Calculated properties

The (101) surface of Li2HgSnSe4 [I-42m] was studied in r2SCAN+rVV10, where its surface energy per unit area equals 0.46 J/m².
Within r2SCAN+rVV10, the (120) surface of AgCd2GaS4 [Pmn21] is found to have a surface energy per unit area of 0.52 J/m².
Ti3NbAl2(01-11) surface [P-3m1] was studied in r2SCAN meta-GGA, where its surface energy per unit area equals 2.25 J/m².
Na2MnTiS4(111) surface [P2/m] was studied in r2SCAN meta-GGA, where its surface energy per unit area equals 0.33 J/m².
Sn3Ge(001) surface [P-4m2] was studied in r2SCAN meta-GGA, where its surface energy per unit area equals 0.72 J/m².
Within r2SCAN meta-GGA, PrMnRhSi2(103) surface [I-4m2] is found to have a surface energy per unit area of 1.52 J/m².
Within r2SCAN+U, SrPbTi2O6(102) surface [Amm2] is found to have a surface energy per unit area of 1.40 J/m².
Hf2ZrGeO8(001) surface [I-42m] was studied in r2SCAN+rVV10, where its surface energy per unit area equals 1.61 J/m².
Hf2ZnB2(0001) surface [P-6m2] was studied in r2SCAN meta-GGA, where its surface energy per unit area equals 1.75 J/m².
The (11-23) surface of ZrNiGa [P-62c] (no spin) was studied in r2SCAN meta-GGA, where its surface energy per unit area equals 2.02 J/m².
zircon-type ZrSiO4(100) surface was studied in r2SCAN meta-GGA, where its surface energy per unit area equals 1.08 J/m².
Within r2SCAN meta-GGA, Ba3Ga2O5F2(001) surface [I4/mmm] is found to have a surface energy per unit area of 0.29 J/m².